Calculated properties

scalar-relativistic r²SCAN run on isolated system of one neutral calcium atom and one neutral iron atom, projectile: Ca, target: Fe at rest, energy: lab frame, scattering: classical, potential: repulsive part, state: lowest found (remark: not checked against measurements) finished: Sn at 172 eV = 245 eV Å², Sn at 515 eV = 449 eV Å², Sn at 1718 eV = 816 eV Å², Sn at 5153 eV = 1190 eV Å²
HSE06 ΔSCF on r²SCAN+rVV10 geometries run on amorphous Si3N4 slab terminated by NH2 (4.3 nm⁻²) and NH (4.3 nm⁻²), surface N atom (bonded to 2 H and Si, and to Hf of the adsorbate; level with the adsorbate-free surface's top heavy atom) beside intact adsorbed HfI4, adsorbate coverage of 0.86 per nm² (remark: its lab check passed, but had no case like this; one small patch, and a learned potential made the glass; the surface is metastable, as it has a lower form; at best metastable, as a reacted form is lower) finished: N 1s core ionization energy (relative to the vacuum level of the surface with no adsorbate, calibrated using one experimental peak) = 403.32 eV, XPS chemical shift of N 1s from the substrate component = 2.24 eV
ωB97M-V with measured sublimation enthalpies run on Mo(s) formation from MoF6(g) and 6 Zn(C2H5)2(g) with 6 Zn(C2H5)F(g), 6 C2H4(g) and 3 H2(g) as by-products (remark: this method missed its lab check) finished: ΔHr at 298 K = 1.08 eV
RPBE run on a single Ni adatom on Ni(111) under 1.5% of biaxial tension finished: adatom–Ni bond length (shortest) at the most stable site = 2.33 Å, adsorption height at the most stable site, measured from the clean surface's topmost atom = 1.80 Å, Bader charge at the lowest-energy site = 0.06 e, absolute Hirshfeld spin moment of the adatom at its most stable site = 0.90 μB, hcp−fcc hollow-site energy difference = 0.002 eV